Crystal, Case, Functional, Remark, Mean polar off-centring of barium along the a axis [angstrom], avg. Ba polar shift ∥ b [angstrom], Site-averaged Ba polar displacement δc [angstrom]
Mg-doped rock-salt BaO (1 Mg replacing Ba in 16 formula units), "fully relaxed, R3m, pseudocubic setting, a ≤ b ≤ c", PBEsol, not checked against measurements; includes local shifts around the defects, 0.064, 0.064, 0.064